Compound & Case & Method & Remark & Result \\
\hline
clean TiN(100) surface & H2O adsorbed on a full inhibitor layer of pyridine (bound by pyridine → C5H4N* + ½ H2; 4.5 per nm²), supercell area of 1.78 nm² & r2SCAN+rVV10 & - & closest O···Ti contact, O of the molecule to Ti of the surface 2.20 Å; closest H···N contact, H of the molecule to N of the surface 2.11 Å; adsorbate net charge from Bader analysis -0.02 e \\
bare C54-TiSi2(001) slab & tricarbonyl(trimethylenemethane)ruthenium adsorbed on a full inhibitor layer of trimethoxy(propyl)silane (bound by Si(nPr)(OMe)3 → SiC5H13O2* + CH3O*; 1.3 per nm²), supercell area of 1.57 nm² & r2SCAN+rVV10 & the slab has a lower form & closest O···Ti contact, O of the molecule to Ti of the surface 2.20 Å; precursor Ru height relative to the top of the undisturbed layer (highest heavy atom) 1.1 Å \\
OH-terminated amorphous TiO2 (4.1 OH nm⁻²) & H2O adsorbed on a full inhibitor layer of 3-hexyne (bound by hexyne + H* → C6H11*; 2.7 per nm²), supercell area of 1.46 nm² & r2SCAN+rVV10 & one patch of a glass that a learned potential made & closest O···Ti contact, O of the molecule to Ti of the surface 2.21 Å; adsorbate net charge from Bader analysis 0.01 e \\